Relaxed structures from a DFT study of these cases:
- an O vacancy with added NH near the interface of amorphous SiO2 on amorphous InGaZnO4 (model 2)
- an O vacancy near the interface of amorphous SiO2 on amorphous InGaZnO4 (model 2)

They can include metastable forms and reference structures, such as a clean host or a free molecule. Learned potentials proposed many of the starting structures, and made any amorphous part.

A periodic cell (Ga20HIn20NO149Si35Zn20, charge +6), relaxed in HSE06:
246
Lattice="11 0 0 0 11 0 0 0 26.7144" pbc="T T T"
In 8.285 5.771 0.025
O 3.479 9.046 0.046
O 6.961 1.536 0.146
In 0.064 9.001 0.055
Zn 8.95 1.345 0.238
Zn 10.735 3.67 0.559
O 7.136 4.007 0.573
Zn 5.89 0.185 0.826
O 6.649 6.949 0.785
O 6.721 9.477 0.819
Ga 2.621 10.52 1.022
Zn 2.669 7.555 1.148
O 9.743 7.953 1.303
O 9.753 10.811 1.304
Zn 2.477 2.691 1.598
O 3.877 6.207 1.72
O 9.548 2.558 1.758
O 1.496 9.218 1.773
O 4.308 10.951 1.754
O 1.016 4.109 2.003
O 1.869 0.937 2.1
O 8.992 5.423 2.062
Zn 10.948 1.119 2.16
In 8.178 8.903 2.236
Zn 10.631 6.637 2.359
In 7.855 3.443 2.548
In 5.645 6.515 2.588
O 9.136 10.669 2.647
O 1.421 6.888 2.954
O 3.393 3.369 3.108
In 2.737 5.3 3.214
O 6.535 2.052 3.361
Ga 4.637 10.207 3.408
O 7.315 7.537 3.534
Ga 1.683 8.635 3.578
O 6.709 5.007 3.68
O 3.582 8.736 3.74
In 0.053 3.645 3.764
Ga 8.45 5.919 3.839
O 6.47 10.174 3.789
Zn 4.758 2.448 3.984
O 0.212 1.646 4.101
Zn 2.018 0.852 4.188
O 9.12 4.026 4.336
O 9.988 6.741 4.407
O 3.975 0.579 4.467
O 4.399 6.203 4.492
Ga 7.042 0.773 4.557
O 0.959 10.024 4.596
Zn 10.22 0.131 4.958
O 1.498 4.648 5.101
Zn 6.858 8.618 5.198
O 8.635 1.19 5.391
Ga 5.728 5.111 5.368
Ga 3.716 7.668 5.5
O 1.811 7.777 5.559
O 4.601 3.591 5.681
In 0.247 6.368 6.024
O 5.021 8.957 6.036
O 8.363 9.51 6.047
Ga 2.756 3.559 6.057
O 2.344 1.74 6.168
O 6.638 6.692 6.209
O 6.166 0.946 6.266
In 8.965 3.141 6.271
O 7.075 4.197 6.44
Ga 1.125 9.448 6.447
In 4.282 0.015 6.478
O 10.942 10.9 6.85
O 9.592 5.244 6.944
Zn 7.926 0.312 7.179
O 10.807 2.886 7.235
O 3.922 6.637 7.175
Ga 0.873 1.406 7.297
Zn 6.087 2.712 7.281
Ga 7.818 5.774 7.31
O 2.691 9.894 7.307
O 10.953 8.264 7.466
Ga 9.162 8.818 7.506
Zn 5.539 7.663 7.56
O 2.757 3.959 7.85
O 8.01 2.182 8.058
Zn 10.901 4.45 8.334
O 1.056 6.046 8.267
O 8.493 7.319 8.343
Ga 2.911 5.734 8.371
O 4.47 0.613 8.569
O 8.412 10.087 8.709
Zn 3.296 2.338 8.823
O 1.622 1.32 8.973
O 5.372 3.113 9.068
O 7.07 5.452 9.066
O 5.467 8.728 9.088
In 3.609 9.696 9.166
Ga 0.637 7.682 9.28
Ga 8.615 2.697 9.711
O 2.543 7.805 9.708
O 9.454 4.415 9.857
Ga 5.662 4.711 9.934
Ga 8.688 6.216 9.86
Zn 9.85 10.675 9.9
O 9.999 1.575 10.113
O 3.869 5.424 10.051
O 0.265 9.37 10.089
In 7.11 9.14 10.198
In 5.387 1.393 10.342
Ga 0.749 2.036 10.404
O 1.312 3.805 10.585
O 10.485 6.799 10.599
O 3.607 2.365 10.957
O 7.408 2.252 11.108
O 3.437 10.505 11.085
O 7.9 7.318 11.152
Ga 3.013 4.163 11.347
Zn 10.908 4.931 11.27
Ga 3.408 7.169 11.266
O 6.118 10.711 11.326
O 8.737 9.945 11.468
In 1.473 10.02 11.608
O 5.964 4.841 11.751
O 1.025 1.063 11.915
O 5.083 7.81 11.878
O 2.563 5.828 12.298
In 9.557 8.217 12.301
In 7.701 0.531 12.434
O 2.564 8.381 12.519
Zn 7.031 3.54 12.693
In 6.623 6.595 12.718
In 4.41 9.624 12.724
In 2.63 1.724 12.971
O 10.576 4.114 12.977
O 3.479 3.583 13.125
O 0.213 9.335 13.277
O 8.125 5.054 13.537
O 10.391 6.654 13.55
Zn 1.301 7.182 13.45
O 6.397 1.985 13.659
Si 9.723 5.172 13.767
O 7.932 7.98 13.764
O 2.415 10.785 13.822
O 8.802 0.664 14.083
O 5.537 10.585 14.128
In 3.53 5.288 14.182
O 5.33 6.359 14.443
Si 1.094 10.081 14.471
Si 5.65 1.053 14.737
O 1.833 2.596 14.939
O 4.189 1.658 15.143
O 0.122 0.142 15.213
O 2.175 6.53 15.163
H 1.019 2.187 15.266
Si 9.513 10.972 15.297
Si 8.097 8.183 15.36
O 1.491 8.979 15.568
O 9.018 9.468 15.616
N 9.995 4.764 15.693
O 4.039 8.303 15.66
Si 5.304 7.308 15.794
Si 3.129 2.547 15.967
O 10.477 3.709 15.954
O 6.61 8.21 15.996
O 3.78 4.07 16.13
O 8.81 6.944 16.126
Si 2.524 7.863 16.073
O 6.456 1.061 16.198
O 9.107 0.792 16.68
O 5.043 6.247 16.984
Si 7.714 1.354 17.061
Si 9.306 5.836 17.141
O 2.615 2.004 17.336
Si 4.556 4.788 17.443
O 2.436 7.65 17.639
O 8.213 4.824 17.702
O 5.826 3.877 17.801
O 10.347 6.298 18.224
O 7.735 2.309 18.278
O 0.482 0.835 18.398
Si 7.244 3.851 18.568
Si 1.759 1.812 18.702
O 3.556 4.825 18.662
O 1.23 3.234 19.233
Si 2.477 7.982 19.232
O 9.756 9.794 19.322
O 2.912 9.498 19.51
Si 10.711 0.091 19.633
O 2.816 1.123 19.699
Si 10.752 6.611 19.81
O 1.025 7.576 19.781
O 3.54 7.056 19.982
O 7.291 4.093 20.121
Si 3.673 5.474 20.171
O 9.756 1.165 20.394
O -0.001 5.172 20.497
O 9.597 7.466 20.536
Si 2.498 10.733 20.476
O 0.901 10.651 20.638
Si 1.126 4.009 20.661
Si 9.197 9.027 20.691
O 5.119 5.267 20.769
O 2.517 4.757 21.014
O 7.61 9.075 21.018
Si 6.405 4.582 21.415
O 0.863 2.883 21.781
Si 9.268 0.627 21.857
O 9.749 10.03 21.888
O 3.168 10.785 21.909
O 7.655 0.554 21.957
O 5.904 3.303 22.249
O 7.242 5.651 22.24
O 5.541 9.889 22.301
Si 7.129 10.027 22.269
O 9.923 1.56 22.986
Si 4.344 10.706 22.988
Si 0.351 2.295 23.19
O 4.921 1.142 23.436
O 9.5 5.01 23.375
O 8.852 7.456 23.436
Si 8.188 5.965 23.513
Si 5.315 2.684 23.6
O 7.724 9.732 23.758
O 1.283 1.25 24.029
O 3.939 3.411 24.125
O 0.353 3.504 24.247
O 0.841 6.038 24.227
O 3.789 9.955 24.299
Si 8.796 8.724 24.439
Si 10.673 4.938 24.452
O 3.123 7.382 24.693
O 6.435 2.915 24.76
O 7.44 5.69 24.889
O 10.157 9.358 24.987
Si 1.988 6.401 25.299
Si 3.927 8.674 25.253
O 5.5 8.29 25.371
Si 1.166 1.301 25.646
Si 3.418 3.576 25.632
O 2.699 5.003 25.839
O 8.088 8.139 25.811
O 10.14 4.992 26.011
O 2.346 2.413 26.202
O 10.78 1.848 26.298
O 1.477 10.846 26.283
Si 6.296 2.98 26.362
O 1.274 7.169 26.543
Si 6.629 8.225 26.48
O 4.683 3.224 26.647
